At the DFT (r2SCAN) level, Ba2PaZrO6 (space group P4/mmm) shows a mean Bader basin volume (Ba) of 24.3 Å³, a mean Bader basin volume (Pa) of 16.2 Å³, a mean Bader basin volume (Zr) of 10.4 Å³ and a mean Bader basin volume (O) of 14.9 Å³.

At the DFT (r2SCAN) level, YbMgCd2 (space group Fm-3m) shows a states at the Fermi level per eV per atom of its element (Yb 5d) of 1.07, a states at the Fermi level per eV per atom of its element (Yb 4f) of 1.27 and a states at the Fermi level per eV per atom of its element (Cd 4d) of 0.010.